First-principles data

DFT-PBEsol gives RbMg4Sb3 (rubidium magnesium antimonide) in #166 a hole conductivity effective mass (directional harmonic mean) of 0.253 m0, a G_VRH of 18.68 GPa, a Young's modulus (Voigt–Reuss–Hill average) of 46.28 GPa, an elastic tensor component C11 of 63.59 GPa and an elastic tensor component C12 of 24.46 GPa.